Task: estimate the DFT (PBEsol) result for polar orthorhombic ZrO2 (space group Pca2₁) ((011) layer strained biaxially by -1%, no domain walls, long axis as 1 and polarization direction as 3, fluorite taken as the nonpolar reference) (remark: not checked against measurements).
Answer: effective d33 of a film clamped by its substrate, along the film normal -1.41 pm/V

Task: estimate the harmonic transition-state theory on RPBE//rev-vdW-DF2 result for H loss from SiHN(C(CH3)(NCH3))(CH3)* to give SiN(C(CH3)(NCH3))(CH3)* + H* on the Ru(10-15) facet.
Answer: log10 of the forward rate constant in s⁻¹ at 200 °C 13.0, log10 of the forward rate constant in s⁻¹ at 300 °C 13.1, log10 of the forward rate constant in s⁻¹ at 400 °C 13.1 and base-10 logarithm of the per-site reverse rate constant in s⁻¹ at 300 °C and unit coverages 1.7

Q: What does RPBE-D3//r2SCAN+rVV10 give for Hf(OEt)4 adsorbed on 4H-SiC(0001), with one OH on each top Si atom (intact molecule, surface coverage 0.56 nm^-2) (remark: not checked against measurements; an idealized termination; counts from the monomer, though the vapour can be largely dimers; at best metastable, as a reacted form is lower in r2SCAN+rVV10)?
A: The adsorption energy E_ads (negative = exothermic) is -0.87 eV.

Q: What does r2SCAN+rVV10 give for the etch step (*O)3Si(OH) + SF4(g) → (*O)3SiF + SF3(OH)(g) (SF4 replacing OH) on amorphous SiO2 surface bearing 4.1 OH per square nanometre (four-coordinate silicon site, initial bond distances to oxygen 1.59, 1.61, 1.64 and 1.65 Å, 1.45 nm² cell) (remark: this method missed its lab check on barriers; one patch of a glass that a learned potential made; one site of one small amorphous model; the surface is metastable, as it has a lower form)?
A: The intrinsic barrier from the adsorbed state is 1.12 eV, the energy of the TS referenced to the separated reactants is 0.58 eV and the reverse activation energy from the adsorbed products is 1.23 eV.

Task: estimate the PBEsol (partly with r2SCAN force constants) + T-matrix and Boltzmann transport result for Sc on Ga's site in beta-Ga2O3 (C2/m) (octahedral Ga site, neutral, averaged over directions) (remark: the same calculation in r2SCAN missed its lab check).
Answer: lattice thermal conductivity κ_L (300 K, 1e17 defects/cm³) 17.0 W m⁻¹ K⁻¹, phonon thermal conductivity at room temperature and a defect density of 1 × 10¹⁸ cm⁻³ 17.0 W m⁻¹ K⁻¹, lattice thermal conductivity κ_l (300 K, 1e19 defects/cm³) 16.9 W m⁻¹ K⁻¹, lattice heat conductivity for 1 × 10²⁰ defects per cubic centimetre at room temperature 16.5 W m⁻¹ K⁻¹ and phononic thermal conductivity at room temperature with 1 × 10²¹ defects per cubic centimetre 13.6 W m⁻¹ K⁻¹

Q: What does rev-vdW-DF2 give for scission of SiN(CH3)2* into N(CH3)2* and Si* on an Si-terminated Mo3Si(110) surface?
A: The d(N–Si) at the transition state for the bond being cleaved is 2.77 Å, the absolute value of the transition-state imaginary frequency, frozen slab is 131 cm⁻¹, the total net Bader charge of the adsorbed species in the TS geometry is -0.75 e and the zero-point vibrational energy correction to the forward reaction barrier is -0.04 eV.

Task: estimate the RPBE + defect scattering theory result for interstitial Cl in Al3Cu2 (P-3m1, #164) (remark: not checked against measurements; another form has nearly the same energy).
Answer: orientationally averaged specific residual resistivity (dilute limit) 13.5 μΩ cm per at.%

Q: What does scalar-relativistic r2SCAN give for a pair of neutral Cr and Nb atoms in vacuum (lowest-energy state found, separate α and β spatial orbitals)?
A: The total spin squared ⟨S²⟩ at an interatomic distance of 0.25 Å is 0.76, the total spin squared ⟨S²⟩ at an interatomic distance of 0.3 Å is 3.76, the total spin squared ⟨S²⟩ at an interatomic distance of 0.35 Å is 3.76, the total spin squared ⟨S²⟩ at an interatomic distance of 0.4 Å is 3.76, the total spin squared ⟨S²⟩ at an interatomic distance of 0.45 Å is 3.76 and the total spin squared ⟨S²⟩ at an interatomic distance of 0.5 Å is 0.79.

Task: estimate the DFT (r2SCAN) result for a free-standing wire, 0.83 nm across and running along [100], of NTi (Fm-3m, #225) (24-atom Ti12N12 repeat unit, axial transport at 300 K, atomic-sphere projection).
Answer: ballistic conductance projected onto the under-coordinated atoms, normalised to the total 82.0 %

Q: What does PBEsol on r2SCAN+rVV10 geometries give for a shorted FeCAP made of (001)-oriented Pca21 Hf0.5Zr0.5O2 and Mo(110) electrodes (8 cation planes thick, ordered alloy, bcc Mo strained to fit the film, abrupt single-domain model, polarization counted from cubic fluorite, with 1 O added for each outermost cation at its top interface) (remark: not checked against measurements; such voltages were far off in lab checks, mostly with the wrong sign)?
A: The built-in voltage V_bi (top minus bottom electron barrier, D = 0) is 0.24 V.

Task: estimate the r2SCAN-D4//ωB97X-D3(BJ) result for the gas-phase dissociation SiH(NHMe) → Si(NHMe) + H (remark: not checked against measurements).
Answer: 0 K bond dissociation energy 3.07 eV

Task: estimate the DFT (PBEsol) result for adsorbed atomic O on the (111) surface of Cu (Fm-3m) (unreconstructed, with the B step (close-packed, with a triangular microfacet), on the vicinal (332) surface with terraces 11.7 Å wide, one O per 7.6 Å of step, with O at the step, bonded to 1 Cu of the step's edge) (remark: not checked against measurements; on a coarse k-mesh; may be a saddle).
Answer: energy above the most favorable binding site at the step 2.00 eV

Q: What does harmonic transition-state theory on RPBE//rev-vdW-DF2 give for the decomposition of the NH adsorbate to H and N adatoms on aluminum-terminated theta-CuAl2(001)?
A: The log10 of the forward rate constant in s⁻¹ at 200 °C is -3.9, the log10 of the forward rate constant in s⁻¹ at 300 °C is -0.9, the log10 of the forward rate constant in s⁻¹ at 400 °C is 1.2 and the base-10 logarithm of the per-site reverse rate constant in s⁻¹ at 300 °C and unit coverages is 3.0.

Task: estimate the TASK on r2SCAN geometries result for F-43m GaAs with [Si_Ga] = 1.4×10²¹ cm⁻³ (6.25% of Ga sites) (periodic dopants in charge state q = 0, undoped lattice parameters from r2SCAN, w/o SOC) (remark: the same calculation in HSE06 missed its lab check; the sampled k-points may miss some valleys).
Answer: optical band gap widening (undoped host, same electron concentration, jellium background) 0.876 eV, optical mass of the pristine host at the same free-electron density with compensating jellium 0.237 m₀ and unscreened plasma frequency of the undoped host with the same number of electrons in a jellium background 2.83 eV

Q: What does ωB97M-V/SMD//B3LYP-D4 with no outer waters give for the aqueous conversion of [VF(H2O)5]²⁺ (octahedral, triplet) to [VF(H2O)6]²⁺ (capped trigonal prismatic, triplet) (atom balance closed with H2O(liq)) (remark: not checked against measurements)?
A: The change in standard Gibbs free energy at 25 °C is 33.5 kJ mol⁻¹.

Task: estimate the rev-vdW-DF2 result for bond scission in MoO2(NH)* to give MoO2* and NH* on a β-Mo2N(001) slab terminated by Mo and N atoms (remark: this method missed its lab check).
Answer: forward barrier E_a,fwd, referenced to the adsorbed reactant 0.95 eV